Task: estimate the PBE result for a (101)-oriented ZnZr₂ surface in I4/mmm (9.5 Å slab).
Answer: surface energy per unit area 1.68 J m⁻²

Task: estimate the SevenNet-l3i5 (machine-learned potential) result for a (112̄0)-oriented PdAu surface in R3̄m (7.2 Å slab).
Answer: surface energy per unit area 1.31 J m⁻²

Task: estimate the PET-OMat-S (machine-learned potential) result for the (0001) surface of hcp Ru in P63/mmc (12.9 Å film).
Answer: surface energy per unit area 2.45 J m⁻²

Q: What does AM05 give for a (101̄0)-oriented NbMo₂ surface in P3̄m1 (5.3 Å slab) (remark: doubtful: the cells may differ in a second way, such as a distortion that only some of them made, so their differences needn't come from the stated change)?
A: The surface energy per unit area is 2.86 J m⁻².

Task: estimate the PBEsol result for a (010)-oriented PdSeS surface in P2₁/c (5.8 Å slab).
Answer: surface energy per unit area 0.42 J m⁻²

Task: estimate the PBEsol result for a (001)-oriented RuCoGeSi surface in P2₁ (14.1 Å slab).
Answer: surface energy per unit area 2.13 J m⁻²

Q: What does LDA give for a (010)-oriented Os₂P₂NCl surface in Pc (16.8 Å slab)?
A: The surface energy per unit area is 0.61 J m⁻².

Q: What does MACE-MPA-0 (machine-learned potential) give for a (010)-oriented GeSi₂N₄ surface in P2₁/m (5.9 Å slab)?
A: The surface energy per unit area is 2.20 J m⁻².

Task: estimate the PBE result for the (11-20) surface of InAlNSb in R3m (3.9 Å film).
Answer: surface energy per unit area 0.21 J m⁻²

Task: estimate the EAM (force field) result for a (112̄0)-oriented AuCu₂ surface in P3̄m1 (5.6 Å slab).
Answer: surface energy per unit area 1.61 J m⁻²

Task: estimate the SevenNet-l3i5 (machine-learned potential) result for the (100) surface of SnGeO4 in P-421m (9.2 Å film).
Answer: surface energy per unit area 0.85 J m⁻²

Q: What does PET-OMAD-S (machine-learned potential) give for a (111)-oriented cubic CdF₂ surface (6.2 Å slab)?
A: The surface energy per unit area is 0.40 J m⁻².